{"formula": "ordered Sn0.5Ge0.5S2", "sg": "I-4", "xc": "mBJ", "remark": "doubtful", "directionally averaged hole effective mass (harmonic mean) [m₀]": 2.005}
{"formula": "ordered Sr0.5Ca0.5ZrN2", "sg": "P4mm", "xc": "PBEsol", "directionally averaged hole effective mass (harmonic mean) [m₀]": 0.542}
{"formula": "Cu1 Se2 Y1", "sg": "Pnma", "xc": "r2SCAN", "directionally averaged hole effective mass (harmonic mean) [m₀]": 0.493}
{"formula": "Na1 O2 Rb1 Zn1", "sg": "C2/c", "xc": "r2SCAN", "directionally averaged hole effective mass (harmonic mean) [m₀]": 1.601}
{"formula": "ordered W0.5Mo0.5S1.75Se0.25", "sg": "P3m1", "xc": "LDA", "directionally averaged hole effective mass (harmonic mean) [m₀]": 0.982}
{"formula": "NbV3O10", "sg": "Pm", "xc": "r2SCAN+D3(BJ)", "directionally averaged hole effective mass (harmonic mean) [m₀]": 2.171, "maximum phonon frequency at Γ (simulation cell) [cm⁻¹]": 1023}
{"formula": "Ga1 O1 Se2 Y1", "sg": "P4/nmm", "xc": "TPSS", "directionally averaged hole effective mass (harmonic mean) [m₀]": 0.447}
{"formula": "Hf3 S4 Se2", "sg": "P3m1", "xc": "PBEsol+SOC", "directionally averaged hole effective mass (harmonic mean) [m₀]": 0.270}
{"formula": "Ca1 Mo1 N2", "sg": "P63/mmc", "xc": "mTASK", "remark": "doubtful: the gap is so narrow that the bands may be inverted", "directionally averaged hole effective mass (harmonic mean) [m₀]": 0.253}
{"formula": "Ag2 Cl3 Hg1 I1", "sg": "P1", "xc": "r2SCAN", "directionally averaged hole effective mass (harmonic mean) [m₀]": 1.114}
{"formula": "Br4 Li2 Sr1", "sg": "C2/m", "xc": "r2SCAN", "directionally averaged hole effective mass (harmonic mean) [m₀]": 1.353}
{"formula": "ordered Cu2ZnSi0.5Ge0.5S4", "sg": "Pm", "xc": "BEEF-vdW", "directionally averaged hole effective mass (harmonic mean) [m₀]": 0.652}
{"formula": "As1 O4 P1", "sg": "Cmcm", "xc": "r2SCAN+D3(BJ)", "directionally averaged hole effective mass (harmonic mean) [m₀]": 0.729}
{"formula": "ordered CdS0.4Te0.6", "sg": "I-4m2", "xc": "TASK", "directionally averaged hole effective mass (harmonic mean) [m₀]": 0.359}
{"formula": "K3Ag3P2", "sg": "R-3m", "xc": "LDA", "directionally averaged hole effective mass (harmonic mean) [m₀]": 0.431}
{"formula": "HfTi3Si2C6", "sg": "P3m1", "xc": "r2SCAN", "directionally averaged hole effective mass (harmonic mean) [m₀]": 1.709}
{"formula": "YTaO4", "sg": "P4/nbm", "xc": "EV93", "remark": "doubtful", "directionally averaged hole effective mass (harmonic mean) [m₀]": 6.507}
{"formula": "ordered Ga0.8Al0.2P0.2As0.8", "sg": "R3m", "xc": "r2SCAN", "directionally averaged hole effective mass (harmonic mean) [m₀]": 0.176}
{"formula": "RbKNaTaSe4", "sg": "I-4", "xc": "r2SCAN+D3(BJ)-ATM", "directionally averaged hole effective mass (harmonic mean) [m₀]": 1.428, "maximum phonon frequency at Γ (simulation cell) [cm⁻¹]": 275.7}
{"formula": "ordered CaSe0.8Te0.2", "sg": "Immm", "xc": "r2SCAN", "directionally averaged hole effective mass (harmonic mean) [m₀]": 0.448}
{"formula": "In1 Li1 Se2", "sg": "P-4m2", "xc": "vdW-DF-C09", "directionally averaged hole effective mass (harmonic mean) [m₀]": 0.411}
{"formula": "Fr2 I2 K2 O1", "sg": "I4/mmm", "xc": "HSE06", "remark": "doubtful", "directionally averaged hole effective mass (harmonic mean) [m₀]": 2.969}
{"formula": "Ba1 Pb1 Se2", "sg": "P4/mmm", "xc": "LDA", "remark": "doubtful", "directionally averaged hole effective mass (harmonic mean) [m₀]": 0.157}
{"formula": "Ba1 Bi2 Ca2", "sg": "P-3m1", "xc": "EV93", "directionally averaged hole effective mass (harmonic mean) [m₀]": 0.410}
{"formula": "Ba1 Mg1 O8 Si2 Zn2", "sg": "P-3", "xc": "mTASK", "remark": "doubtful", "directionally averaged hole effective mass (harmonic mean) [m₀]": 4.390}
{"formula": "SrBiS2Cl", "sg": "C2/m", "xc": "PBEsol", "directionally averaged hole effective mass (harmonic mean) [m₀]": 2.873, "G_H [GPa]": 11.30, "isotropic Young's modulus in the Voigt–Reuss–Hill (VRH) scheme [GPa]": 29.97, "ν_H": 0.326, "longitudinal acoustic velocity (polycrystalline average) [km s⁻¹]": 3.066}
{"formula": "ScGa5N6", "sg": "P3m1", "xc": "TPSS", "directionally averaged hole effective mass (harmonic mean) [m₀]": 0.530}
{"formula": "Al2AsSbO8", "sg": "Cmmm", "xc": "PBEsol", "directionally averaged hole effective mass (harmonic mean) [m₀]": 1.285, "G_H [GPa]": 134.1, "isotropic Young's modulus in the Voigt–Reuss–Hill (VRH) scheme [GPa]": 334.2, "ν_H": 0.246, "longitudinal acoustic velocity (polycrystalline average) [km s⁻¹]": 8.570}
{"formula": "Cs4Li4Te3Se", "sg": "I4mm", "xc": "r2SCAN+D3(BJ)", "directionally averaged hole effective mass (harmonic mean) [m₀]": 0.859}
{"formula": "Ca3 Se2 Te1", "sg": "P-3m1", "xc": "TASK", "directionally averaged hole effective mass (harmonic mean) [m₀]": 0.506}
{"formula": "Hf3 Pt1 S3 Se5", "sg": "P3m1", "xc": "LDA", "remark": "doubtful: the gap is so narrow that the bands may be inverted", "directionally averaged hole effective mass (harmonic mean) [m₀]": 0.252}
{"formula": "Hg1 Mg4 O6 Zn1", "sg": "C2/m", "xc": "BEEF-vdW", "remark": "doubtful", "directionally averaged hole effective mass (harmonic mean) [m₀]": 1.398}